Calculated properties

## Y single atom on pristine 1H-phase WS₂ monolayer, free-standing
HSE06+rVV10 on r²SCAN+rVV10 geometries results
remark: the same calculation in r2SCAN+rVV10 missed its lab check
−ΔE_ads at the most stable site, relative to the free atom: 1.84 eV
transition-state energy for penetration relative to the free atom: 3.06 eV

## one Sb atom on free-standing monolayer 1T-HfS2 with two S vacancies, one in each face and as close as they can be
r²SCAN+rVV10 results
remark: this method missed its lab check; may not be converged
−ΔE_ads at the most stable site, relative to the free atom: 4.38 eV
transition-state energy for penetration relative to the free atom: -1.91 eV
formation energy at the most stable site, referenced to bulk Sb: -1.59 eV
formation energy of the pass-through transition state, referenced to bulk Sb: 0.88 eV
energy of the lowest-energy site referenced to the adatom on the pristine sheet: -3.91 eV
transition-state energy for passing through the sheet, relative to an adatom on the pristine sheet: -1.44 eV

## Cu (Fm-3m), Ti-C pair (Ti on Cu's site and interstitial C), 108-site supercell, 1.93 Å apart, sharing 4 host neighbours, C beside 5 Cu
r2SCAN meta-GGA results
remark: not checked against measurements
binding energy E_b (positive values indicate an attractive interaction): 0.839 eV

## one Co atom on free-standing monolayer 1H-MoSe2 with a vacancy of one Mo and three of its Se neighbours (cut from the upper face)
RPBE on r²SCAN+rVV10 geometries results
remark: the same calculation in r2SCAN+rVV10 missed its lab check
−ΔE_ads at the most stable site, relative to the free atom: 4.52 eV
energy of the lowest-energy site referenced to the adatom on the pristine sheet: -2.94 eV

## one Pd atom on free-standing graphene with a divacancy rebuilt as three pentagons and three heptagons
HSE06+rVV10 on r²SCAN+rVV10 geometries results
remark: the same calculation in r2SCAN+rVV10 missed its lab check
−ΔE_ads at the most stable site, relative to the free atom: 1.94 eV
transition-state energy for penetration relative to the free atom: 3.23 eV
energy of the lowest-energy site referenced to the adatom on the pristine sheet: -0.75 eV
transition-state energy for passing through the sheet, relative to an adatom on the pristine sheet: 4.42 eV

## one Mg atom on free-standing monolayer 1H-MoSe2 with two Se vacancies, one in each face and as close as they can be
RPBE on r²SCAN+rVV10 geometries results
remark: the same calculation in r2SCAN+rVV10 missed its lab check
−ΔE_ads at the most stable site, relative to the free atom: 0.70 eV
transition-state energy for penetration relative to the free atom: 1.66 eV
energy of the lowest-energy site referenced to the adatom on the pristine sheet: -0.68 eV
transition-state energy for passing through the sheet, relative to an adatom on the pristine sheet: 1.67 eV

## single Ta atom on freestanding 1H-WS₂ monolayer with one S vacancy in the top S layer
HSE06+rVV10 on r²SCAN+rVV10 geometries results
remark: the same calculation in r2SCAN+rVV10 missed its lab check
−ΔE_ads at the most stable site, relative to the free atom: 6.07 eV
transition-state energy for penetration relative to the free atom: -1.70 eV
energy of the lowest-energy site referenced to the adatom on the pristine sheet: -3.90 eV
transition-state energy for passing through the sheet, relative to an adatom on the pristine sheet: 0.46 eV

## single Zn atom on freestanding pristine monolayer HfS₂ in the 1T phase
HSE06+rVV10 on r²SCAN+rVV10 geometries results
remark: the same calculation in r2SCAN+rVV10 missed its lab check
−ΔE_ads at the most stable site, relative to the free atom: 0.19 eV

## one Au atom on free-standing monolayer h-BN with a 21.8° tilt boundary of pentagons and heptagons, with B-B bonds
RPBE on r²SCAN+rVV10 geometries results
remark: the same calculation in r2SCAN+rVV10 missed its lab check
−ΔE_ads at the most stable site, relative to the free atom: 0.81 eV
transition-state energy for penetration relative to the free atom: 3.75 eV
energy of the lowest-energy site referenced to the adatom on the pristine sheet: -1.00 eV
transition-state energy for passing through the sheet, relative to an adatom on the pristine sheet: 3.56 eV

## one Ti atom on free-standing monolayer 1H-WS2 with one W vacancy
r²SCAN+rVV10 results
remark: this method missed its lab check
−ΔE_ads at the most stable site, relative to the free atom: 12.21 eV
formation energy at the most stable site, referenced to bulk Ti: -7.33 eV
energy of the lowest-energy site referenced to the adatom on the pristine sheet: -10.33 eV

## one Fe atom on free-standing monolayer h-BN with a single N vacancy
rev-vdW-DF2 on r²SCAN+rVV10 geometries results
remark: the same calculation in r2SCAN+rVV10 missed its lab check
−ΔE_ads at the most stable site, relative to the free atom: 4.28 eV
transition-state energy for penetration relative to the free atom: -1.28 eV
energy of the lowest-energy site referenced to the adatom on the pristine sheet: -3.99 eV
transition-state energy for passing through the sheet, relative to an adatom on the pristine sheet: -0.99 eV

## one Pt atom on suspended single-layer 1H-MoS₂ with a vacancy cluster of one Mo plus three nearest-neighbour S atoms, cut from the top face
RPBE on r²SCAN+rVV10 geometries results
remark: the same calculation in r2SCAN+rVV10 missed its lab check
−ΔE_ads at the most stable site, relative to the free atom: 5.69 eV
transition-state energy for penetration relative to the free atom: -3.96 eV
energy of the lowest-energy site referenced to the adatom on the pristine sheet: -3.55 eV
transition-state energy for passing through the sheet, relative to an adatom on the pristine sheet: -1.82 eV

## one V atom on free-standing graphene with a four-atom hole (one C and its three neighbours)
rev-vdW-DF2 on r²SCAN+rVV10 geometries results
remark: the same calculation in r2SCAN+rVV10 missed its lab check
−ΔE_ads at the most stable site, relative to the free atom: 4.51 eV
energy of the lowest-energy site referenced to the adatom on the pristine sheet: -3.25 eV

## cubic Al (aluminum) (Fm3̄m), pair of substitutional manganese (replacing aluminum) and interstitial hydrogen atoms, cell with 108 lattice sites, defect–defect distance 1.73 Å, 3 bridging host atoms, H 3-fold coordinated to Al
RPBE on rescaled r²SCAN geometries results
remark: not checked against measurements; takes r2SCAN's k-mesh correction, which is too large for this functional; the functionals find different magnetic states
binding energy E_b (positive values indicate an attractive interaction): 0.088 eV

## lone bismuth atom on a free-standing one-layer GaS membrane with one missing S atom in the top face
HSE06+rVV10 on r²SCAN+rVV10 geometries results
remark: the same calculation in r2SCAN+rVV10 missed its lab check; may not be converged
−ΔE_ads at the most stable site, relative to the free atom: 2.71 eV
transition-state energy for penetration relative to the free atom: 1.64 eV
energy of the lowest-energy site referenced to the adatom on the pristine sheet: -2.48 eV
transition-state energy for passing through the sheet, relative to an adatom on the pristine sheet: 1.88 eV

## Na adatom on freestanding 1H-MoS₂ (monolayer) with one Mo atom substituted by Re
rev-vdW-DF2 on r²SCAN+rVV10 geometries results
remark: the same calculation in r2SCAN+rVV10 missed its lab check
−ΔE_ads at the most stable site, relative to the free atom: 1.43 eV
transition-state energy for penetration relative to the free atom: 5.75 eV
energy of the lowest-energy site referenced to the adatom on the pristine sheet: -0.24 eV
transition-state energy for passing through the sheet, relative to an adatom on the pristine sheet: 6.93 eV